edge-site Si–H bond scission of Si(OH)–H by NH2O⁻ in aqueous solution, modelled with a ten-atom silicon cage capped by H as on a (100) face, 3 additional explicit water molecules, 1 M etchant, associative mechanism
functional: ωB97M-V/C-PCM//B3LYP-D4
remark: this method missed its lab check
maximum Gibbs energy rise from the reactants or any minimum to a later transition state at 25 °C: 53.9 kJ/mol
log10 of the Eyring rate constant per bond (s⁻¹) at 25 °C and 1 M etchant: 3.4

ML WSe2 atop polar ML CuBiP2Se6, cells: 2×2 on 1×1, strained to fit: polar layer, polar-layer dipole: from away (initial) to toward WSe2 (final)
functional: HSE06-D3(BJ) on r2SCAN+rVV10 geometries
remark: not checked against measurements
change in the electric potential rise from the lower to the upper vacuum region: 0.579 V